When a neutral Ca monovacancy in Ni3CoCa2P4 (space group P-4m2) (40-atom supercell, referenced to the pure elements) is calculated with HSE06 (remark: doubtful: it includes the strain energy of another functional's geometry), the energy of formation is 3.36 eV.
We ran HSE06 on a neutral Al vacancy (9-fold site) in Sc3NiAl5 (space group P31m) (27-atom cell, from the pure elements) (remark: doubtful: it includes the strain energy of another functional's geometry) and found that its energy of formation is 1.79 eV.
When a neutral P monovacancy in CaBaLi2P2 (space group P-3m1) (54-atom supercell, referenced to the pure elements) is calculated with HSE06 (remark: doubtful: it includes the strain energy of another functional's geometry), the energy of formation is 4.20 eV.
When the neutral N self-interstitial in ZnY4N3 (space group P63/mmc) (48-atom supercell, referenced to the pure elements) is calculated with MACE-MPA-0 (machine-learned potential), the energy of formation is -0.73 eV.
When a neutral O monovacancy (site 1 of 5) in Lu2Si2O7 (space group P21/m) (44-atom supercell, referenced to the pure elements) is calculated with MS1 (remark: doubtful: it includes the strain energy of another functional's geometry), the energy of formation is 5.76 eV.
We ran PET-OMat-S (machine-learned potential) on neutral antisite Ni on the W sublattice in NiPtRhW (space group I-4m2) (32-atom supercell, referenced to the pure elements) and found that its energy of formation is 0.77 eV.
We ran MACE-MPA-0 (machine-learned potential) on a neutral O monovacancy (site 4 of 4) in MgSiO3 (space group Imm2) (30-atom supercell, referenced to the pure elements) and found that its energy of formation is 6.92 eV.
We ran LDA on neutral antisite As on the Bi sublattice in Bi2AsTe (space group R-3m) (32-atom supercell, referenced to the pure elements) and found that its energy of formation is 0.40 eV.
When a neutral Ag monovacancy (site 3 of 3) in Bi8Ag3Ca4 (space group P-4m2) (30-atom supercell, referenced to the pure elements) is calculated with PET-OMAD-S (machine-learned potential), the energy of formation is 0.53 eV.
When a neutral C interstitial in Ni6In2BiSb (space group P-6m2) (30-atom cell, from the pure elements) is calculated with mBEEF (remark: doubtful: it includes the strain energy of another functional's geometry), the energy of formation is 1.11 eV.
When neutral antisite Zn on the Ti sublattice in Zn2CuPt2Ti2Mg (space group P-4m2) (32-atom supercell, referenced to the pure elements) is calculated with HSE06 (remark: doubtful: it includes the strain energy of another functional's geometry), the energy of formation is 0.83 eV.
We ran vdW-DF-C09 on a neutral In vacancy (4-fold site) in ZnIn2S4 (space group P63mc) (42-atom cell, from the pure elements) (remark: doubtful: it includes the strain energy of another functional's geometry) and found that its energy of formation is 3.77 eV.